DFT results

* first intermediate in the aqueous cleavage of the Si-Si bond of SiF3-SiH3 (a cluster model of silicon) by HF2⁻ with NH4⁺, 3 further explicit waters, etchant at 1 mol/L, its parts already together, associative path; at this point: adduct: ωB97M-V/SMD//B3LYP-D4 Si–Si(leaving group) Wiberg bond index 0.90, intrinsic atomic orbital (IAO) charge on the Si center 1.67 e, q_IAO(leaving Si) 0.30 e